Simulation summary

CsZnAs [C2/m], (0 1 0)-oriented surface, 6.3 Å film
functional: r2SCAN+SOC
CBM depth below vacuum: 2.60 eV

La2PdZn [P21/m]
functional: PBEsol
V/N: 25.3 A^3/atom

full-Heusler MnCo2Sn, substitutional Ga on the Co site (GaCo), 6.25% Ga
functional: TM
electronic DOS in a window of about ±0.4 eV centered on the Fermi energy: 0.409 states/eV per atom
spin polarization around the Fermi energy: 45.24 %
total magnetization of the cell: 40.06 μ_B
largest local magnetic moment (spin contribution): 3.229 μ_B

aluminum (Al) [I4/mmm], substitutional Ir (IrAl), 1.56% Ir
functional: v2-sregTM
electronic DOS in a window of about ±0.4 eV centered on the Fermi energy: 0.375 states/eV per atom

Mg2PdAl [P63/mmc], (0001) surface, 17.2 Å film
functional: PBEsol
theoretical electronic band gap: 0.00 eV

SrIn6Ga2 [P4/mmm], Pb substituting for Ga, 1 in 8
functional: r2SCAN-L
remark: doubtful: it includes the strain energy of another functional's geometry
energy of substitution: 0.36 eV

In5GaP5As [Cm], substitutional Zn on the In site (ZnIn) (site 1 of 5), 1 in 15
functional: r2SCAN+rVV10+SOC
theoretical widest gap in the density of states around EF: 0.899 eV
theoretical electronic gap between occupied and empty levels: 0.000 eV

PtAgCu2 [P4/mmm], (110) surface, 7.9 Å film
functional: PBEsol
remark: doubtful
electronic DOS in a window of about ±0.2 eV centered on the Fermi energy: 0.469 states/eV per atom

α-uranium trioxide [P-3m1], (10-10)-oriented surface, 16.3 Å film
functional: PBEsol+U
CBM depth below vacuum: 5.32 eV

La5As4Sb [Immm], Ge substituting for As (site 1 of 2), 1 in 12
functional: r²SCAN
energy of substitution: 2.46 eV

Ti2V2GaS8 [Imm2], (1 1 0)-oriented surface, 14.5 Å film
functional: HISS
remark: doubtful: it includes the strain energy of another functional's geometry
surface formation energy: 0.32 J m-2

PdAg4Zn5 [P4/mmm]
functional: MACE-MPA-0 (machine-learned potential)
lowest Γ-point phonon frequency excluding acoustic modes (imaginary reported as negative): 44.48 cm^-1

Sr2Au3Ga [Pmm2]
functional: PBEsol
theoretical electronic band gap: 0.00 eV

FeCoPt2 [Cm], (0 1 0)-oriented surface, 8.0 Å film
functional: r²SCAN
electronic DOS in a window of about ±0.2 eV centered on the Fermi energy: 0.728 states/eV per atom
spin polarization around the Fermi energy: -66.49 %
largest local magnetic moment (spin contribution): 3.289 μ_B

Rb2PdH4 [P42/mnm], (100) surface, 14.5 Å film
functional: AM05
remark: doubtful: it includes the strain energy of another functional's geometry
surface formation energy: 0.18 J m-2

In2Al2GaP3S3 [Pmm2]
functional: PET-MAD-S 1.6 (machine-learned potential)
Voigt–Reuss–Hill shear modulus: 26.43 GPa
E_Hill: 67.11 GPa
frequency of the highest optical mode at Γ in the computed cell: 446.8 cm^-1
excess enthalpy over a mechanical mixture of Pmm2 In2Ga3P3S3 and Pmm2 In2Al3P3S3: -9.316 meV atom⁻¹
ν_VRH: 0.270
polycrystalline longitudinal sound velocity: 4.871 km/s

Cs2BaCd2Se4 [C2/m], (010) surface, 8.9 Å film
functional: HLE16
ionisation energy: 4.85 eV

LaCrCl2F4 [I4/mmm]
functional: HSE06
mass density: 3.055 g/cm^3
mean distance to the closest neighbouring atom: 2.068 Å
unit-cell parameter a: 5.959 Å
c lattice constant: 10.34 Å
nearest-neighbor distance averaged over F atoms: 1.904 Å
nearest-neighbor distance averaged over Cl atoms: 2.356 Å

CaMg5As4 [P-3m1], (11-20) surface, 6.4 Å film
functional: PBEsol
CBM depth below vacuum: 3.96 eV

TiPtAu, (001) thin film, about 8 Å thick (on the ordered crystal's own axes), with Cu for the outermost Au
functional: PBEsol
E_vac − EF: 4.81 eV

alumina (Al2O3) [Pbcn]
functional: HSE06
theoretical widest gap in the density of states around EF: 7.568 eV
theoretical electronic gap between occupied and empty levels: 7.568 eV
experimental value: Al2O3 (phase not stated): band gap = 8.7 eV

ZrTeHI [R3m]
functional: PET-OMat-S (machine-learned potential)
remark: doubtful: it includes the strain energy of another functional's geometry
formation energy: -0.88 eV/atom

Ti2CSb [R-3m], substitutional B on the C site (BC), 1 in 7
functional: PET-OMAD-S (machine-learned potential)
energy of substitution: 0.89 eV

Ti2Mo2AlC3 [P3m1]
functional: SevenNet-0 (machine-learned potential)
stiffness matrix element C44: 66.74 GPa
ν_VRH: 0.332